[DD-RSH-CAM] orthorhombic NaW2O9As (P2_12_12_1), substitutional N impurity at the O site (NO), 4a site at (0.1, 0.75, 0.2) (remark: further charges may be stable): E(3+/1−) - E_VBM = 2.81 eV, E_CBM - E(3+/1−) = 1.88 eV
[r²SCAN+rVV10] triclinic C13H11NNiO6 (P-1): repeat distance per layer in the bulk = 5.83 angstrom, closest atomic contact between neighboring layers = 1.67 angstrom
[r²SCAN] tetragonal Al8Cr4Nd(110) surface (I4/mmm), terminated by half a plane of Cr over 2 Al: work function Φ = 4.26 eV
[HSE] RbSb2 (C2/m), C on Sb's site, site 4i at 0.1 0 0.61: E(1+/0) - E_VBM = 0.13 eV, E_CBM - E(1+/0) = 0.75 eV, E(0/1−) - E_VBM = 0.66 eV, E_CBM - E(0/1−) = 0.22 eV
[r²SCAN] rammelsbergite (NiAs2) (Pnnm), (100) surface, ending in As over Ni: surface energy σ = 1.08 J/m²
[r²SCAN+rVV10 with HSE06 band edges] orthorhombic cesium tetrathioarsenate (Cs3AsS4) (Pnma), substitutional Mo impurity at the As site (MoAs): emission bandwidth at 300 K for hole capture by a center of charge 0 = 0.43 eV
[r²SCAN+rVV10 with HSE06 band edges] CdInPSe (R3m), Cr on In's site, in the growth that favours it most (remark: further charges may be stable): formation energy at the VBM for charge state +1 = 1.26 eV, formation energy at the VBM for charge state 0 = 1.68 eV, formation energy at the VBM for charge state -1 = 2.94 eV, formation energy at the VBM for charge state -2 = 4.93 eV
[r²SCAN+rVV10] triclinic NaAu(CN3S2)2·3H2O(100) surface (P-1), terminated by HO (out of NSHO2) over 2 H (out of N2H2), 2 N (out of N2H2), NSO (out of NSHO2) and N, from the bulk band edges: CBM depth below vacuum = 3.59 eV
[r²SCAN+rVV10] monoclinic CrAsTe4 (P2/m): density of states at the Fermi level with spin-orbit coupling = 0.38 per eV per atom
[r²SCAN] Nb9PdAs7 (P-6), (21-30) surface, ending in Nb2As over As: work function Φ = 4.01 eV
[r²SCAN with HSE06 band edges] SrAs2O6 (P-31m), Li on Sr's site, in the growth that favours it most: formation energy at the VBM for charge state 0 = 2.08 eV, formation energy at the VBM for charge state -1 = 3.62 eV
[HSE] baddeleyite-type hafnium oxide, missing Hf atom (VHf) (remark: v_Hf(-4) may not be converged): metastable E(3−/4−) - E_VBM = 1.89 eV, metastable E_CBM - E(3−/4−) = 3.80 eV
[r²SCAN+rVV10] cubic cadmium telluride, small hole polaron (remark: no self-trapped carrier was found): EST = 0.00 eV
[r²SCAN] tetragonal AlPt7Ca2P3(116) surface (I-4m2), terminated by PtP over 2 Pt: directionally averaged tensile surface stress = 1.8 N/m
[r²SCAN] tetragonal Al8Cu4Eu(110) surface (I4/mmm), terminated by 2 Al over 2 Al and 2 Cu: work function Φ = 4.39 eV
[r²SCAN] SrY2RhO6 (P21/c), (010) surface, ending in O over O, O and Y: magnetization integrated within the sphere around each topmost Rh atom = 0.43 μB
[r²SCAN+rVV10 with HSE06 band edges] orthorhombic Au2Se3O10 (Cmc2_1), substitutional N impurity at the O site (NO), 8b site (0.17, 0.28, 0.54), in equilibrium with the compound's decomposition products (remark: further charges may be stable): formation energy at the VBM for charge state +1 = 2.21 eV, formation energy at the VBM for charge state 0 = 3.96 eV, formation energy at the VBM for charge state -1 = 6.68 eV
[r²SCAN with HSE06 band edges] rhombohedral SnCdF6 (R-3), substitutional In impurity at the Cd site (InCd) (remark: further charges may be stable): N_unpaired (q = +1) = 0.00, N_unpaired (q = 0) = 1
[r²SCAN] wurtzite-derived zinc titanium nitride(010) surface, terminated by ZnTiN2 over ZnTiN2, pattern: 2 of 2 that end so: change in distance of the outermost N atoms from the slab midplane on relaxation = -0.04 angstrom, change in distance of the outermost Zn atoms from the slab midplane on relaxation = -0.29 angstrom, change in distance of the outermost Ti atoms from the slab midplane on relaxation = 0.00 angstrom
[r²SCAN] infinite-layer NiLaO2(001) surface, terminated by half a plane of NiO2 over La: directionally averaged tensile surface stress = -0.2 N/m
[r²SCAN] orthorhombic disilicon dinitride oxide (Cmc2_1), migration of the S interstitial, charge state -2: energy barrier for migration along [0 0 1] = 0.98 eV, upper limit of the migration energy within the (1 0 0) plane = 3.37 eV
[HSE] Rb2NbF6 (P-3m1), (0001) surface, ending in Rb over 3 F, from the bulk band edges: CBM depth below vacuum = 1.60 eV
[HSE] Sr0.75Ba0.25Bi2Ta2O9 (I4/mmm), configurationally random alloy (remark: The cell didn't keep the structure that is given, since the atoms of one kind of site moved 0.44 Å together, so its values are those of a distorted form): gap from the valence-band maximum to the conduction-band edge at zone-boundary k = (0, 0, 1) = 3.75 eV
[r²SCAN+U] rhombohedral PtNiSr3O6(10-11) surface (R-3c), terminated by Sr over O, from the bulk band edges: ionization potential (IP) = 3.85 eV